monoclinic Ba1 Cr1 F7 in P2$_1$/c, #14 was studied in HSE06, where its calculated band gap equals 0.15 eV.